With r2SCAN, we obtain for O trapped at a vacancy of Ta in TaB2 (P6/mmm) (remark: not checked against measurements; the real crystal is probably full of vacancies, unlike this ideal one) a log10 of the vacancies per host atom needed to trap half of the O (100 °C) of -13.4, a log10 of the vacancies per host atom needed to trap half of the O (400 °C) of -7.8 and a log10 of the vacancies per host atom needed to trap half of the O (800 °C) of -5.2.